SCAN+rVV10 predicts that tetragonal CdTl<sub>2</sub>GeS<sub>4</sub> [I-42m] has an enthalpy of formation of -0.57 eV atom⁻¹. r2SCAN gives monoclinic Na<sub>3</sub>Fr<sub>2</sub>Br<sub>4</sub>Cl [C2/m] an enthalpy of formation of -1.96 eV atom⁻¹. MS2 gives tetragonal In<sub>3</sub>BP<sub>4</sub> [P-4m2] a calculated lowest direct bandgap of 0.691 eV. PBEsol predicts that tetragonal VTi<sub>3</sub>CN<sub>3</sub> [P4mm] has an enthalpy of formation of -1.51 eV atom⁻¹. mTASK gives trigonal MgRaAsH [P3m1] (remark: doubtful) a reciprocal of the direction-averaged inverse hole effective mass of 0.746 m₀. rVV10 predicts that orthorhombic Mo<sub>2</sub>VNbSe<sub>8</sub> [Pmm2] has a DOS near E<sub>F</sub> (about ±0.4 eV) of 0.583 states/eV per atom, a spin polarisation near the Fermi level of -6.66 %, a G<sub>H</sub> of 24.75 GPa, a Hill Young's modulus E<sub>H</sub> of 63.26 GPa, a largest on-site spin moment of 0.535 Bohr magnetons and a Poisson's ratio (Hill) of 0.278. r2SCAN+rVV10 gives cubic V<sub>2</sub>CuO<sub>4</sub> [Fd-3m] (remark: not the ground state) an enthalpy of formation of -2.20 eV atom⁻¹. PBEsol gives WC-type NbN (+1.2% shear strain between [11-20] and [0001]) a lowest Γ-point phonon frequency excluding acoustic modes (imaginary reported as negative) of 516.8 cm^-1.